Calculated properties

r2SCAN+rVV10 gives BaAg2HfS4 (I222) a single-crystal elastic constant C11 of 84.3 GPa, a single-crystal elastic constant C12 of 38.2 GPa, a single-crystal elastic constant C13 of 31.4 GPa, a single-crystal elastic constant C22 of 56.9 GPa, a single-crystal elastic constant C23 of 26.0 GPa and a single-crystal elastic constant C33 of 62.5 GPa.
r2SCAN predicts that Nb15Ru (Pm-3m) has an interband imaginary permittivity ε″ at 0.5 eV of 72, an interband imaginary permittivity ε″ at 0.75 eV of 32, an interband imaginary permittivity ε″ at 1 eV of 19, an interband imaginary permittivity ε″ at 1.25 eV of 20, an interband imaginary permittivity ε″ at 1.5 eV of 26 and an interband imaginary permittivity ε″ at 2 eV of 26.
r2SCAN predicts that Mn3Ir4Ga (Pmmm) has a ρλ figure of merit along the worst transport axis of 772 ×10⁻¹⁶ Ω m².
r2SCAN predicts that Ca3Ag8Bi (No. 160) has a reflectance at 450 nm of 58 %, a reflectance at 550 nm of 60 %, a reflectance at 633 nm of 65 % and a reflectance at 650 nm of 66 %.
r2SCAN predicts that Sc6PS3 (No. 11) has a formation energy from the elements of -1.59 eV atom⁻¹.
r2SCAN gives La2Mg4IrAu (No. 38) a ρλ figure of merit along the worst transport axis of 54.4 ×10⁻¹⁶ Ω m².
r2SCAN+rVV10 gives bismuth telluride (Bi2Te3) (No. 62) (remark: elastically unstable) a density of 7.58 g/cc. Experimentally, Bi2Te3 (tellurobismuthite, R-3m) has a density of 7.65 g/cm³.
r2SCAN gives YbBeH4 (C2/c) a ρλ figure of merit along the worst transport axis of 264 ×10⁻¹⁶ Ω m².